Simulation summary

* SrMg₂AsP (No. 65), 1 + 1 superlattice: HSE average distance from As to its 4 nearest neighbors 2.648 Å
* Th₂CuAgAsPO₂ (No. 6), 2 + 2 superlattice: r²SCAN average distance from As to its 4 nearest neighbors 2.619 Å, average distance from P to its 4 nearest neighbors 2.535 Å